DFT results

β-gallium(III) oxide, cadmium dopant on a gallium site (CdGa), on the Ga site with 6 O neighbours at a mean 2.00 Å, net spin 1 μB at charge 0 and 0 μB at charge -1 by r2SCAN (remark: such barriers missed their lab check, and real ones can be far lower) → classical e⁻ capture barrier (CCD curve crossing, q_initial = 0) 1.32 eV
m-hafnia, lanthanum dopant on a hafnium site neighboring a carbon dopant on an oxygen site (LaHf–CO), on the O site with 3 Hf neighbours at a mean 2.08 Å, net spin 1 μB at charge +2 and 2 μB at charge +1, in a metastable form at charge +1 by r2SCAN (remark: it has rearranged away from the named sites; one charge is never the lowest (negative U); a lower electronic state was found; the host also self-traps holes; from an extrapolated curve; such barriers missed their lab check, and real ones can be far lower) → classical barrier for hole capture at charge state +1 (configuration-coordinate diagram) 1.40 eV